Calculated properties

- ScCs2O6Cl (Fm-3m): PBEsol DOS within ~0.2 eV of EF 1.377 states/eV per atom
- GaZn2AuBa (I4mm): HSE06 DOS within ~0.2 eV of EF 0.460 states/eV per atom
- Sc3Sb2Se (P-3m1): r2SCAN DOS within ~0.2 eV of EF 0.354 states/eV per atom, polarization-averaged intraband plasma energy 3.366 eV, basal-plane Drude plasma energy ħω_p 3.684 eV, Drude plasma energy ħω_p along the c axis 2.617 eV, ⟨ρλ⟩ (orientational average) 24.68 10⁻¹⁶ Ω m², (ρλ)_ab 20.76 10⁻¹⁶ Ω m²
- Sn2CoY (Cmcm): WC DOS within ~0.2 eV of EF 0.516 states/eV per atom
- SrPt2GaAl (I-4m2): HSE03 DOS within ~0.2 eV of EF 0.416 states/eV per atom
- AgAl7 (Pmmm): LDA DOS within ~0.2 eV of EF 0.398 states/eV per atom
- ZrTe2 (R-3m): r2SCAN+D3(BJ) DOS within ~0.2 eV of EF 0.214 states/eV per atom, ⟨vF⟩ 4.295 10⁵ m/s
- YTaAl4 (F-43m): BEEF-vdW DOS within ~0.2 eV of EF 0.313 states/eV per atom
- MnCo4Fe (P6/mmm), uniaxially strained by -1.2% along [0001]: LDA (remark: doubtful) DOS within ~0.2 eV of EF 1.271 states/eV per atom, spin polarization P close to the Fermi level -25.63 %, largest on-site spin moment 2.295 μ_B
- Hf3ZrCN3 (Amm2): TM DOS within ~0.2 eV of EF 0.261 states/eV per atom
- Ti2HfN (Cmmm): BLYP DOS within ~0.2 eV of EF 0.465 states/eV per atom, ⟨vF⟩ 3.436 10⁵ m/s
- InGa2SbTe6 (Cm): rVV10 DOS within ~0.2 eV of EF 0.167 states/eV per atom
- RuW2Ta3 (Cmm2): HSE06 DOS within ~0.2 eV of EF 0.554 states/eV per atom
- IrCd2 (Fm-3m): PBEsol DOS within ~0.2 eV of EF 0.434 states/eV per atom, ⟨vF⟩ 5.973 10⁵ m/s, shear modulus (VRH average) 24.76 GPa, VRH Young's modulus 69.07 GPa, stiffness matrix element C11 141.8 GPa, stiffness matrix element C12 93.01 GPa
- W2TaS4 (C2/m), using the VW2S4 cell parameters: optB88-vdW DOS within ~0.2 eV of EF 0.562 states/eV per atom
- Ba4PtP (P2/m), +1% biaxial strain in the (010) plane: LDA DOS within ~0.2 eV of EF 0.701 states/eV per atom
- Ga2CuIr2MnTi2 (P-4m2): r2SCAN DOS within ~0.2 eV of EF 0.289 states/eV per atom
- BeCdPb2Bi4 (I-4): r2SCAN+SOC DOS within ~0.2 eV of EF 0.209 states/eV per atom
- SnCdSe2 (P4/mmm), using the CdHgSe2 cell parameters: BEEF-vdW DOS within ~0.2 eV of EF 0.191 states/eV per atom, ⟨vF⟩ 7.190 10⁵ m/s
- RuIr (Pm-3m): HSE06 DOS within ~0.2 eV of EF 0.757 states/eV per atom, spin polarization P close to the Fermi level -19.50 %, largest on-site spin moment 1.886 μ_B
- Ga5PBi2Sb2 (R3m): PBEsol DOS within ~0.2 eV of EF 0.092 states/eV per atom
- PbSiGe2 (C2/m), +3% strain along [010], no Poisson relaxation: optPBE-vdW DOS within ~0.2 eV of EF 0.080 states/eV per atom
- AlLa (Pm-3m): HSEsol DOS within ~0.2 eV of EF 0.216 states/eV per atom, ⟨vF⟩ 6.736 10⁵ m/s
- TiVRuC (P-3m1): HSE06 DOS within ~0.2 eV of EF 0.522 states/eV per atom